Task: estimate the transition-state theory on HSE06-D3(BJ)//r2SCAN+rVV10 result for the reaction Si-H* + MoOCl4 → Si-Cl* + MoHOCl3 on α-cristobalite SiO2(101) with 4.9 Si-H per nm² (1.63 nm² cell, gas at 10 Pa) (remark: r2SCAN+rVV10 missed its lab check on sticking probabilities).
Answer: log10 of the net rate per site in s⁻¹, ignoring competing reactions (150 °C) -6.6, log10 of the net rate per site in s⁻¹, ignoring competing reactions (250 °C) -5.5, log10 of the net rate per site in s⁻¹, ignoring competing reactions (350 °C) -4.7 and log10 of the net rate per site in s⁻¹, ignoring competing reactions (450 °C) -4.1

Q: What does HSE06 + a hydrogenic model with r2SCAN's band mass give for interstitial Al (Al_i) in 2H-molybdenum(IV) sulfide (space group P6_3/mmc, no. 194) (remark: a lower state may be missing; this method missed its lab check)?
A: The transition level above valence band (+1/0) is 1.36 eV and the transition level below conduction band (+1/0) is 0.09 eV.